Simulation summary

α-cristobalite SiO2(101) surface with 4.9 single silanol groups per nm², band of the Ta-O stretch of OH bonded to Ta (one mode per cell) at the reacting site after the step Ta-O-H* + HfCl4 → Ta-O-HfCl3* + HCl (earlier: TaCl5 binds at O-H and loses Cl as HCl, then H2O replaces the grafted group's Cl with OH, releasing HCl (four times)), slab model with a cell area of 1.6 nm² by DFT (PBEsol) (remark: not checked against measurements; the product may have lower forms; less sure, as it couples to atoms that were held; rough, from few k-points) → infrared intensity (per cell, summed over both in-plane directions) 270 km/mol